Computed values

When HfNb5C3Ge3 in P3m1, #156 is calculated with r²SCAN, the DOS within ~0.4 eV of E_F is 0.646 states/eV per atom.

We ran DFT-LDA on VMo3S6Se2 in Pm (remark: doubtful) and found that its DOS within ~0.4 eV of E_F is 0.257 states/eV per atom.